First-principles data

r²SCAN on r²SCAN+rVV10 geometries run on OH-terminated m-HfO2(-111) (terminal OH: 2.3 nm⁻², bridging OH: 2.3 nm⁻²), surface Hf atom (bonded to 6 O, and to Cl of the adsorbate; 1.5 Å below the adsorbate-free surface's top heavy atom; one of 2 alike) beside reacted SiMe2Cl2 (split into C2H6ClSi (on Hf and O) and Cl (on Hf)), coverage 0.76 per nm² (remark: other products may be lower) finished: ground-state partial charge on Hf from Bader analysis = 2.62 e, final-state Bader charge of Hf, including the core-hole charge = 2.75 e, peak-to-peak variation of the initial-state hafnium 4f7/2 shift among like atoms = 0.11 eV